α-quartz SiO2 in P3221, B on Si's site next to S on O's site, charge +2, C1 symmetry / PBEsol at r²SCAN's lattice / average B–O bond length over 2 bonds to the defect B 1.337 Å